MgHg2Te3(010) surface (Cc, #9) (20.6 Å film) was studied in optB86b-vdW, where its IP equals 5.18 eV.
Within optPBE-vdW, Cd5HgO6(010) surface (C2/m, #12) (15.0 Å film) is found to have a workfunction of 5.10 eV.